| Compound | System | Theory | Remark | C_Q(¹¹⁵In) [MHz] |
|---|---|---|---|---|
| amorphous InGaZnO4 of low density (5.24 g/cm³) | In atom (bonded to 5 O; 3.79 Å from the defect) at interstitial H (charge -1; as a hydroxyl; nearest metals In at 2.6 Å, In at 2.6 Å, Ga at 2.7 Å, Ga at 2.8 Å and In at 2.8 Å) | LAK on r2SCAN geometries | such values missed their lab check, which had only other elements; a learned potential made the glass; metals trap two of the electrons, and in HSE06 such forms are almost never as stable as charge +1 | 218 |